DFT results

Q: What does transition-state theory on r²SCAN+rVV10 give for (2,4-dimethylpentadienyl)(ethylcyclopentadienyl)ruthenium adsorbed on SiOCH, modeled as methylated amorphous SiO2 with 2.8 Si-CH3 and 1.4 OH per nm² (1.45 nm² cell) (remark: not checked against measurements; one patch of a glass that a learned potential made; the slab may have a lower form)?
A: The Arrhenius activation energy of molecular desorption at 250 °C is 0.84 eV, the log10 of the frequency factor for molecular desorption in s⁻¹ at 250 °C is 18.2, the log10 of the first-order rate constant for molecular desorption in s⁻¹ at 150 °C is 8.2, the log10 of the first-order rate constant for molecular desorption in s⁻¹ at 250 °C is 10.1, the log10 of the first-order rate constant for molecular desorption in s⁻¹ at 350 °C is 11.4 and the log10 of the first-order rate constant for molecular desorption in s⁻¹ at 450 °C is 12.3.